With a mean-field microkinetic model on optB88-vdW//rev-vdW-DF2 (worse than guessing on published processes), we obtain for thermal ALD of Ti5Si3 on Si/Ti-terminated Ti5Si3(0001) from Ti(C6H6)2, then SiHCl3, then H2 (doses: 10 Pa for 2 s then 100 Pa for 10 s then 100 Pa for 10 s, with 5 s purges) (remark: this model missed its lab check; growth from the precursor alone may be false; the model has no sink for the precursor's carbon, so any that stays limits growth; some by-products' volatility is assumed; etching, with solid C favoured; that may be false, as this functional puts deposition too far uphill; the amount may depend on the film's assumed reach) a net Si growth per cycle (400 °C) of -5.6 atoms/nm² and a net Ti growth per cycle (400 °C) of -9.4 atoms/nm². With a mean-field microkinetic model on rev-vdW-DF2 (worse than guessing on published processes), we obtain for thermal TiI4/SiH4 ALD of TiSi2 on C54-TiSi2(131) with Si/Ti termination (a < b < c setting) (doses: 10 Pa for 2 s then 100 Pa for 10 s, with 5 s purges) (remark: this model missed its lab check; some by-products' volatility is assumed; saturation is unsure, as dense layers rebuild the surface; no growth of TiSi2; that may be false, as this functional puts deposition too far uphill) a net Si growth per cycle (100 °C) of 0.00 atoms/nm², a net Ti growth per cycle (100 °C) of 0.00 atoms/nm², a net Si growth per cycle (200 °C) of 0.00 atoms/nm², a net Ti growth per cycle (200 °C) of 0.00 atoms/nm², a net Si growth per cycle (300 °C) of 0.21 atoms/nm² and a net Ti growth per cycle (300 °C) of 0.11 atoms/nm².